- H-modified W(110) (10.6 H nm⁻² added to the bare surface), recoil ejection of H from the surface, outermost H atom with 3 H-W bonds to the surface, recoil along the outward surface normal, 0.85 nm² cell, 0 K: r²SCAN mean H–W anchoring bond length, pre-kick 2.00 angstrom, pre-recoil Bader charge Q_B of the H that receives the kick -0.42 e, average net atomic charge (Bader) per W atom bonded to it before the recoil is applied 0.28 e